First-principles data

[Pt(C<sub>2</sub>H<sub>3</sub>O<sub>2</sub>)(OH)(H<sub>2</sub>O)<sub>2</sub>] in water, square planar, singlet, ligand bound by 1 carboxyl O; ligand, in any protonation state: acetate
functional: ωB97M-V/SMD//B3LYP-D4 with no outer waters
Wiberg bond order of the Pt–O(carboxyl) bond: 0.34
Pt–OH Wiberg bond index: 0.51
WBI_min(Pt–OH2): 0.34
WBI_max(Pt–OH₂): 0.39